Simulation summary

PBEsol ΔSCF on r2SCAN+rVV10 geometries run on bare α-Al2O3(0001), F atom (bonded to Ti) of intact adsorbed TiF4, coverage 0.73 per nm² (remark: its lab check passed, but had no case like this; partly dissociated, with a bond stretched by over 18%; less sure, as electrons probably drifted into a level that the hole pulls down) finished: BE(F 1s) relative to E_vac of the surface prior to adsorption (single-line experimental calibration) = 689.52 eV
PBEsol ΔSCF on r2SCAN+rVV10 geometries run on fluorinated wurtzite ZnO(10-10) with 11.9 F per nm², surface F atom (bonded to Zn, and to Ga of the adsorbate; 0.3 Å below the adsorbate-free surface's top heavy atom) beside reacted GaMe3 (split into C2H6Ga (on F and O) and CH3 (on Zn)), surface coverage 0.75 nm⁻² (remark: its lab check passed, but had no case like this; the surface is metastable, as it has a lower form; other products may be lower) finished: BE(F 1s) relative to E_vac of the surface prior to adsorption (single-line experimental calibration) = 691.17 eV
PBEsol ΔSCF on r2SCAN+rVV10 geometries run on clean (110) surface of InP, F atom (bonded to P of the surface; one of 2 alike) of reacted NF3 (split into N (on In and P), 2 × F (on P) and F (on In)), surface coverage 0.68 nm⁻² (remark: its lab check passed, but had no case like this; other products may be lower) finished: BE(F 1s) relative to E_vac of the surface prior to adsorption (single-line experimental calibration) = 690.87 eV
HSE06 ΔSCF on r2SCAN+rVV10 geometries run on monoclinic HfO2 (-111) surface after fluorination (18.3 × 10¹⁴ F atoms/cm²), F atom (bonded to C; F-C 1.31 Å; one of 4 alike) of intact adsorbed hexafluorobutadiene, surface coverage 0.76 nm⁻² (remark: its lab check passed, but had no case like this; the surface is metastable, as it has a lower form) finished: BE(F 1s) relative to E_vac of the surface prior to adsorption (single-line experimental calibration) = 694.26 eV
HSE06 ΔSCF on r2SCAN+rVV10 geometries run on bare (0001)-oriented β-Si3N4 surface, F atom (in F3W; bonded to W, and to Si of the surface) of the adsorbed product of the step WF5* → WF4* + F* (earlier: WF6 dissociates at its bond to F), surface coverage 0.67 nm⁻² (remark: its lab check passed, but had no case like this; the surface is metastable, as it has a lower form; the product may have lower forms) finished: BE(F 1s) relative to E_vac of the surface prior to adsorption (single-line experimental calibration) = 692.12 eV
HSE06 ΔSCF on r2SCAN+rVV10 geometries run on clean (10-10) surface of AlN, F atom (bonded to C; F-C 1.34 Å; one of 6 alike) of intact adsorbed octafluorocyclobutane, surface coverage 1.08 nm⁻² (remark: its lab check passed, but had no case like this; less sure, as electrons probably drifted into a level that the hole pulls down) finished: BE(F 1s) relative to E_vac of the surface prior to adsorption (single-line experimental calibration) = 694.25 eV
PBEsol ΔSCF on r2SCAN+rVV10 geometries run on hydroxylated cubic bixbyite In2O3(111) (3.4 bridging OH/nm²), F atom (bonded to 3 In of the surface) of reacted MoF6 (split into F5MoO (with O from the slab, on In) and F (on In)), surface coverage 0.56 nm⁻² (remark: its lab check passed, but had no case like this; other products may be lower) finished: BE(F 1s) relative to E_vac of the surface prior to adsorption (single-line experimental calibration) = 689.10 eV
HSE06 ΔSCF on r2SCAN+rVV10 geometries run on Si(100)-(2×1) with two Cl atoms per dimer, one at each end, F atom (in F5Ta; bonded to Ta, and to Si of the surface) of reacted TaF5 (turned into ClF5Ta (with Cl from the slab, on Si)), surface coverage 0.85 nm⁻² (remark: its lab check passed, but had no case like this; other products may be lower) finished: BE(F 1s) relative to E_vac of the surface prior to adsorption (single-line experimental calibration) = 692.16 eV
RPBE ΔSCF on r2SCAN+rVV10 geometries run on bare Al(111), F atom (bonded to Al of the surface; one of 2 alike) of reacted MoF6 (split into F4Mo (on Al) and 2 × F (on Al)), coverage 0.91 per nm² (remark: its lab check passed, but had no case like this; other products may be lower) finished: F 1s binding energy (referenced to the Fermi level, calibrated to one measured line) = 683.66 eV
HSE06 ΔSCF on r2SCAN+rVV10 geometries run on bare GaAs(110), F atom (bonded to As of the surface) of reacted XeF2 (split into Xe (with no bond to the surface), F (on Ga) and F (on As)), coverage 0.74 per nm² (remark: its lab check passed, but had no case like this; other products may be lower) finished: BE(F 1s) relative to E_vac of the surface prior to adsorption (single-line experimental calibration) = 689.29 eV
r2SCAN ΔSCF on r2SCAN+rVV10 geometries run on Si0.5Ge0.5(100) with all dimers as OH–Si–Ge–H, alternating in orientation along the row, F atom (in F5W; bonded to W; accepting an H bond from O; one of 5 alike) of the adsorbed product of the step O-H* + WF6 → O-WF5* + HF, surface coverage 0.82 nm⁻² (remark: its lab check passed, but had no case like this; one random arrangement of the alloy; the product may have lower forms; less sure, as electrons probably drifted into a level that the hole pulls down) finished: BE(F 1s) relative to E_vac of the surface prior to adsorption (single-line experimental calibration) = 689.87 eV